AgAuPbO$_2$ [No. 15] by MACE-MPA-0 (machine-learned potential) -> bulk modulus B 41 GPa
ordered TiSi$_{0.5}$Ge$_{0.5}$ [No. 10] by HSE06 hybrid DFT -> bulk modulus B 130 GPa
Al$_2$SbBi [No. 122] by PET-OMAD-S (machine-learned potential) -> bulk modulus B 46 GPa
Cd$_3$Zn$_4$O$_7$ [No. 160] by DFT (PBEsol) -> bulk modulus B 121 GPa
RhAl$_3$S$_6$ [No. 148] by DFT (PBEsol) -> bulk modulus B 83 GPa
AgBiTe$_2$ [No. 166] by PET-OMAD-S (machine-learned potential) -> bulk modulus B 50 GPa
Y$_4$Ir$_2$AgAuC$_2$ [No. 139] by HSE06 hybrid DFT -> bulk modulus B 126 GPa
BaScHg$_2$Al$_2$ [No. 164] by HSE06 hybrid DFT -> bulk modulus B 55 GPa
YSc$_3$In$_2$N$_6$ [No. 156] by PET-OMat-S (machine-learned potential) -> bulk modulus B 176 GPa
MoV$_2$S$_6$ [No. 148] by rVV10 -> bulk modulus B 50 GPa
ScCN$_2$F [No. 63] by DFT-LDA -> bulk modulus B 108 GPa
MgAgBi [No. 186] by r2SCAN meta-GGA -> bulk modulus B 53 GPa
ordered W$_{0.2}$Mo$_{0.8}$C [No. 187] by MACE-MPA-0 (machine-learned potential) -> bulk modulus B 389 GPa
HfTeH$_2$ [No. 166] by rVV10 -> bulk modulus B 50 GPa
YFeOSe2 [C2/m] by SevenNet-0 (machine-learned potential) -> bulk modulus B 90 GPa
Ag$_3$Si [No. 12] by DFT (PBEsol) -> bulk modulus B 117 GPa
SrPd2Pt2Ag [Imm2] by HISS -> bulk modulus B 121 GPa
RbK2LaBr6 [No. 146] by MACE-MPA-0+D3(BJ) (machine-learned potential) -> bulk modulus B 12 GPa
Mg2SeS3 [Pm] by PET-MAD-S 1.6 (machine-learned potential) -> bulk modulus B 59 GPa
Br$_4$I$_3$Cl [No. 44] by DFT-LDA -> bulk modulus B 17 GPa
Al$_5$NP$_3$As [No. 160] by MACE-MPA-0 (machine-learned potential) -> bulk modulus B 97 GPa
Ca3CdRu2Zn6 [R3m] by PET-OMAD-S (machine-learned potential) -> bulk modulus B 84 GPa
Y$_2$InSi [No. 38] by PET-OMAD-S (machine-learned potential) -> bulk modulus B 71 GPa
RbNiSe2 [I-4m2] by HSE06 hybrid DFT -> bulk modulus B 32 GPa